At the r2SCAN meta-GGA level, orthorhombic LaNi<sub>3</sub>B in Imma shows a ΔH<sub>f</sub> of -0.43 eV per atom.